Calculated properties

- tetragonal HfW<sub>2</sub>VN<sub>2</sub> (P4mm), at 8 GPa: r²SCAN density of states N(E) averaged over approximately E<sub>F</sub> ± 0.2 eV 0.388 states/eV per atom